DFT results

PBEsol run on tetragonal IrRhNi2 (P4mm), manganese-for-nickel substitution (Mn_{Ni}) (next to 4 Ir and 8 Ni), site fraction 1/16 finished: substitution energy = -0.45 eV